DFT results

Compound  Space group  Theory  Density of states within about 0.2 eV of the Fermi energy [states/eV per atom]  Spin polarisation near the Fermi level [%]  Maximum atom-resolved spin moment [Bohr magnetons]
monoclinic FeCo3Pt2  P2/m  mTASK  0.713  -72.28  3.160